Calculated properties

Formula	Symmetry	System	Theory	Remark	Result
h-BN	P6$_{3}$/mmc	C$_{\mathrm{N}}$-V$_{\mathrm{B}}$, at the measured lattice, charge -1, spin 1/2, about C1 symmetry, nucleus: B with 3 N at 1.42 to 1.47 Å, 2.4 Å from the atom with the most spin	HSE	a lower, rearranged state exists; in a test radical the isotropic part was over 25% off the all-electron value	isotropic ¹¹B hyperfine coupling a 0.41 MHz; axial ¹¹B hyperfine coupling b (A∥ = a + 2b) 1.69 MHz
diamond (C)	-	B$_{\mathrm{C}}$-B$_{\mathrm{C}}$, charge -1, spin 1/2, about D3d symmetry, nucleus: B with 3 C at 1.56 Å and 1 B at 1.77 Å, part of the defect and with the most spin, mean of 2 alike	HSE	in a test radical the isotropic part was over 25% off the all-electron value	isotropic ¹¹B hyperfine coupling a 31.1 MHz; axial ¹¹B hyperfine coupling b (A∥ = a + 2b) 29.8 MHz
3C-CSi	F$\bar{4}$3m	B$_{\mathrm{C}}$-N$_{\mathrm{C}}$, 3C polytype, charge +1, spin 1/2, about Cs symmetry, nucleus: B with 4 Si at 1.91 to 1.98 Å, part of the defect and with the most spin	PBEsol on HSE06 geometries	-	isotropic ¹¹B hyperfine coupling a 7.75 MHz; axial ¹¹B hyperfine coupling b (A∥ = a + 2b) 16.0 MHz; quadrupole coupling eQVzz/h of ¹¹B 1.37 MHz; net spin on the atom (in its Voronoi cell) 0.229 electrons